First-principles data

1. N2 precursor or reactant on a dried a-SiO2 film surface with strained, exposed Si and 1.4 free OH/nm², coverage 0.69 × 10¹⁴ cm⁻², molecular state: r2SCAN+rVV10 (remark: one small patch, and a learned potential made the glass; the surface is metastable, as it has a lower form) shortest hydrogen bond donated by surface O-H groups, H···N distance 2.29 Å, largest Δd(N-N) on adsorption 0.000 Å
2. the reaction MoO(NH2)(OH)* + H* → MoO(NH2)* + H2O* on Mo/N-terminated β-Mo2N(001): harmonic transition-state theory on rev-vdW-DF2 (remark: this method missed its lab check on barriers; the saddle is only one stage's, and another may be higher; a much lower path may exist; DFT didn't follow the whole path) log10(kf/s⁻¹) at 200 °C, per site at unit coverages -6.1, log10(kf/s⁻¹) at 300 °C, per site at unit coverages -2.8, log10(kf/s⁻¹) at 400 °C, per site at unit coverages -0.5, log10 of the site-normalized backward rate constant in s⁻¹ at unit coverages, 300 °C 3.5
3. InGaZnO4 in a low-density amorphous state at 5.53 g/cm³, O atom (bonded to 1 In and 2 Ga; 2.75 Å from the defect) at an O vacancy (charge +2; the missing O was bonded to 3 In and 1 Ga; nearest metals Ga at 2.1 Å, In at 2.3 Å, In at 2.6 Å, In at 2.6 Å and Ga at 3.3 Å): HSE06 on r2SCAN geometries (remark: such values missed their lab check; a learned potential made the glass; includes a lasting rearrangement of the glass) ¹⁷O NMR quadrupolar coupling parameter C_Q 5.73 MHz
4. Si2 on Al-terminated gamma-TiAl(110): optB88-vdW//rev-vdW-DF2 (remark: the same calculation in rev-vdW-DF2 missed its lab check) formation energy ΔEf with respect to gaseous SiH4 and H2 -0.72 eV
5. surface-bound Al(CH3CH(CH2)CH3)F2 on CoAl (110), Al/Co-terminated: RPBE//rev-vdW-DF2 (remark: the same calculation in rev-vdW-DF2 missed its lab check on binding energies) harmonic free energy of adsorption at 10 Pa and 200 °C 0.66 eV, harmonic free energy of adsorption at 10 Pa and 300 °C 0.95 eV, harmonic free energy of adsorption at 10 Pa and 400 °C 1.24 eV
6. Mg-doped m-ZrO2 (P21/c), 3.12 cat% Mg, with 1.56% compensating O vacancies, epitaxially strained to the (001) plane of the polar phase at 0% biaxial strain, in its own lowest-energy orientation, single Zr31MgO63 SQS: r2SCAN+rVV10 (remark: not checked against measurements) orientationally averaged static dielectric constant, clamped cell 19.3, clamped out-of-plane static dielectric constant with the long axis normal to the film and the 2-fold axis in-plane 16.3, average ion-clamped dielectric constant ε∞ 4.83, minimum principal static dielectric constant (clamped, constant strain) 16.0, middle principal static relative permittivity at fixed strain 20.7, highest principal static relative permittivity at constant strain 21.1
7. the reaction Ti(N(CH3)2)3(Cp)* → Ti(cyclo[CCHCHCHCH])(N(CH3)2)3* + H* on Al-terminated Al3Ti(110): optB88-vdW//rev-vdW-DF2 (remark: this method puts whole depositions too far uphill) ΔE of reaction with adsorbates at infinite separation 0.03 eV
8. amorphous indium-gallium oxide (1:2 In:Ga), In atom (bonded to 5 O; 3.73 Å from the defect) at interstitial H (charge -1; as a hydroxyl; nearest metals In at 2.6 Å, In at 2.7 Å, Ga at 2.9 Å, Ga at 3.0 Å and Ga at 3.2 Å): r²SCAN (remark: such values missed their lab check, which had only other elements; a learned potential made the glass; metals trap two of the electrons, and in HSE06 such forms are almost never as stable as charge +1; includes a lasting rearrangement of the glass) ¹¹⁵In NQCC (C_Q) -162 MHz, electric field gradient asymmetry parameter 0.67
9. vacuum-separated HfO2 (111) slab containing 5 cation planes and constructed from the nonpolar orthorhombic structure (space group Pbcn), top and bottom surfaces each with 4 H2O added per 48 Å², Miller indices of the 4.9 × 5.7 × 5.2 Å cell: PBEsol on r2SCAN+rVV10 geometries (remark: the same calculation in r2SCAN+rVV10 missed its lab check) specific surface energy (mean of both faces, relative to the crystal and free H2O at 0 K) -0.42 J m⁻², average adsorption energy E_ads per H2O molecule, referenced to the clean slab (negative if favourable) -1.343 eV
10. gas-phase ligand-exchange reaction MoO2F2 + SiH2Cl2 → MoO2ClF + SiH2ClF: ωB97M-V//ωB97X-D3(BJ) (remark: not checked against measurements) activation enthalpy ΔH‡ at 298 K for the singlet pathway from isolated reactants 45.2 kJ/mol
11. wz-GaN with Zr and compensating vacancies on 18.8% and 6.25% of the cation lattice sites, respectively, relaxed lattice parameters and positions (zero stress), one Ga36Zr9N48 SQS, no configurational averaging: DFT-LDA (remark: the same calculation in r2SCAN+rVV10 missed its lab check) ε∞ (E ⊥ c) 6.27, ε∞ (E ∥ c) 6.47
12. reactant complex (RC) for the abstraction Al(C2H5)3(g) + OH(g) → Al(CH3CH)(C2H5)2(g) + H2O(g), S = 1/2: ωB97X-D3(BJ) relative entropy at 298 K and 1 bar (vs. separated reactants) -124.4 J/(mol K), length of the additional Al-O bond between the two reactants 1.73 Å, bond order (Mayer) of the additional Al···O bonding interaction between the reactants 1.17, total Hirshfeld charge of the reactant 1 fragment 0.27 e, α minus β electron population on the first reactant's atoms 0.97
13. tin atom replacing hafnium in a free-standing 1T-HfS2 monolayer: r2SCAN+rVV10 preferred charge state when the Fermi level lies at the middle of the band gap 0.00 e
14. gas-phase oxidative addition of SiH4 to CuCl to form CuH(SiH3)Cl: ωB97X-D3(BJ) (remark: a species has a lower, rearranged form; a species is a high-lying triplet, not what would really form) Si···H separation in the product after cleavage of this bond 3.91 Å, MBO of the broken Si–H bond in the product 0.00, newly formed Cu–Si bond distance in the product 2.49 Å, MBO of the newly formed Cu–Si bond in the product 0.50, newly formed Cu–H bond distance in the product 1.52 Å, MBO of the newly formed Cu–H bond in the product 0.77
15. gaseous GeBrI3, name: bromotriiodogermane: CCSD(T)//ωB97X-D3(BJ) (remark: not checked against measurements; probably a little low, as the bonds to iodine come out too short) EA_vert 1.60 eV, vertical electron detachment energy of the anion 2.92 eV
16. single O vacancy near where noncrystalline Al2O3 meets the (11-20) face of ZnO, 3.8 Å into the ZnO from interface 1, total charge +1, reaction: H in the O vacancy → the vacancy + H on a nearby anion: r²SCAN (remark: one path at one site in one model; not checked against measurements) forward energy barrier 1.94 eV